DFT results

[optB88-vdW] SrAg6As2 in P4/mmm, neutral As vacancy, 36-atom cell: near-Fermi-level density of states (DOS, window half-width ≈ 0.4 eV) = 0.301 states/eV per atom
[r2SCAN+D3(BJ)-ATM] ordered In0.8Al0.2P0.2As0.8 in No. 119, (100)-oriented surface, 8.4 Å thick: ionization potential = 5.2 eV
[r2SCAN] Fe4Pd4Ni in No. 139, (001)-oriented surface, 5.4 Å thick: E_vac − EF = 4.4 eV
[PBEsol] Co8Si in No. 139: formation enthalpy = -0.1 eV per atom